Computed values

Calculations on Sr2BiNiO5 [Ima2] with PBE+U yield an E_form of -2.1 eV per atom. Calculations on Co4GaGe3 [R3, No. 146] ((11-20)-plane biaxial strain: -2%) with LDA yield a N(E) within ~0.2 eV of EF of 0.885 states/eV per atom, a spin polarisation near the Fermi level of -8.42 % and a highest spin magnetic moment among all atomic sites of 0.070 μB. With PET-OMat-S (machine-learned potential), we obtain for hexagonal WSi2 ((0001)-plane biaxial strain: -2.4%) a frequency of the lowest Γ-point optical mode (negative values denote imaginary frequencies) of 144.4 cm^-1. Calculations on WMo4 [Fmmm, No. 69] (biaxially strained by +2% in the (001) plane, cell otherwise fixed) with PBE yield a nearest-neighbor distance averaged over all atoms of 2.757 angstrom, a shortest center-to-vertex distance in the W coordination polyhedron of 2.763 angstrom and a largest W–ligand distance in the first coordination shell of 2.800 angstrom.